Simulation summary

a-SiN:H with 20 at.% H (Si44N62H26 model), reaction Si-H + H2O → Si-OH + H2 of one molecule with one Si-H bond, one 1.48 Å bond chosen for a low-energy final state, first coordination shell 1 H + 3 N around the attacked Si and 1 Si around the leaving H by r2SCAN+rVV10 (remark: this method missed its lab check on reaction energies; the glass is a bond-switching model) -> ΔG of reaction with the byproduct outgassed at 25 °C, 1 bar per gas -1.45 eV, ΔG of reaction with the byproduct outgassed at 400 °C, 1 bar per gas -1.31 eV, ΔG of reaction with the byproduct outgassed at 900 °C, 1 bar per gas -1.15 eV
non-crystalline Hf2Si2O5N2, reaction Hf-O + H2O → Hf-OH + H-O of one molecule with one Hf-O bond, single representative site, Hf-O length 2.11 Å, attacked Hf coordination 4 O + 2 N, leaving O coordination 1 Si + 2 Hf, angles at O of 97 and 100 deg to the bond by r2SCAN+rVV10 (remark: this method missed its lab check on reaction energies; a learned potential made the glass; other bonds change too; the search is unsure in glasses with a metal; the attacked bond doesn't fully break) -> free energy change of the reaction at 25 °C with every gaseous species at 1 bar 0.53 eV, free energy change of the reaction at 400 °C with every gaseous species at 1 bar 1.21 eV, free energy change of the reaction at 900 °C with every gaseous species at 1 bar 2.09 eV
non-crystalline Zr2Al2O7, reaction Al-O + NH3 → Al-NH2 + H-O of one molecule with one Al-O bond, one site chosen for a low-lying TS, bond length 1.85 Å, attacked Al neighbors: 5 O, leaving O neighbors: 1 Al + 3 Zr, angles to the bond: 91°, 101°, 110° by r2SCAN+rVV10 (remark: this method missed its lab check on reaction energies; a learned potential made the glass; other bonds change too; the search is unsure in glasses with a metal; the attacked bond doesn't fully break) -> free energy change of the reaction at 25 °C with every gaseous species at 1 bar 1.31 eV, free energy change of the reaction at 400 °C with every gaseous species at 1 bar 1.96 eV, free energy change of the reaction at 900 °C with every gaseous species at 1 bar 2.78 eV
non-crystalline Si2N2O, reaction Si-O + HF → Si-F + H-O of one molecule with one Si-O bond, one typical bond, r = 1.64 Å, θ(Si–O–Si) = 122°, nearest neighbors of attacked Si: 1 O and 3 N, of leaving O: 2 Si by r2SCAN+rVV10 (remark: this method missed its lab check on reaction energies; a learned potential made the glass; other bonds change too; the attacked bond doesn't fully break) -> free energy change of the reaction at 25 °C with every gaseous species at 1 bar 1.66 eV, free energy change of the reaction at 400 °C with every gaseous species at 1 bar 2.27 eV, free energy change of the reaction at 900 °C with every gaseous species at 1 bar 3.06 eV
non-crystalline Al2O3, reaction Al-O + NH3 → Al-NH2 + H-O of one molecule with one Al-O bond, one bond chosen for a low-lying TS, d(Al–O) = 1.88 Å, ∠Al–O–Al = 94° and 131° from this bond, 5 O on the attacked Al, 3 Al on the leaving O by r2SCAN+rVV10 (remark: this method missed its lab check on reaction energies; a learned potential made the glass; other bonds change too; the search is unsure in glasses with a metal; the attacked bond doesn't fully break) -> free energy change of the reaction at 25 °C with every gaseous species at 1 bar 0.71 eV, free energy change of the reaction at 400 °C with every gaseous species at 1 bar 1.35 eV, free energy change of the reaction at 900 °C with every gaseous species at 1 bar 2.17 eV
amorphous organosilicate dielectric (SiCOH) with a CH2 bridge fraction of 0.25 (model composition Si32C16O48H32), reaction Si-O + NH3 → Si-NH2 + H-O of one molecule with one Si-O bond, one representative site, d(Si–O) = 1.62 Å, ∠Si–O–Si = 136°, attacked Si bound to 4 O, leaving O to 2 Si by r2SCAN+rVV10 (remark: this method missed its lab check on reaction energies; the glass is a bond-switching model) -> free energy change of the reaction at 25 °C with every gaseous species at 1 bar 1.73 eV, free energy change of the reaction at 400 °C with every gaseous species at 1 bar 2.34 eV, free energy change of the reaction at 900 °C with every gaseous species at 1 bar 3.10 eV
amorphous SiO_x (x = 1.75) in a supercell of composition Si40O70, reaction Si-Si + H2O → Si-OH + H-Si of one molecule with one Si-Si bond, at one 2.32 Å bond picked for a low transition state and as typical, with the attacked Si bonded to 3 O and 1 Si, and the leaving Si to 3 O and 1 Si at angles of 103°, 111° and 119° to the bond by r2SCAN+rVV10 (remark: this method missed its lab check on reaction energies; the glass is a bond-switching model; other bonds change too) -> free energy change of the reaction at 25 °C with every gaseous species at 1 bar 0.09 eV, free energy change of the reaction at 400 °C with every gaseous species at 1 bar 0.76 eV, free energy change of the reaction at 900 °C with every gaseous species at 1 bar 1.63 eV
fluorinated silica glass (SiOF) at 7 at.% F (simulated as Si36F8O68), reaction Si-F + NH3 → Si-NH2 + HF of one molecule with one Si-F bond, attack at a single representative 1.58 Å bond, on a four-coordinate Si with F at 1.58 Å and O at 1.61, 1.61 and 1.61 Å, departing F bound to 1 Si by r2SCAN+rVV10 (remark: this method missed its lab check on reaction energies; the glass is a bond-switching model) -> ΔG of reaction with the byproduct outgassed at 25 °C, 1 bar per gas 0.73 eV, ΔG of reaction with the byproduct outgassed at 400 °C, 1 bar per gas 0.71 eV, ΔG of reaction with the byproduct outgassed at 900 °C, 1 bar per gas 0.65 eV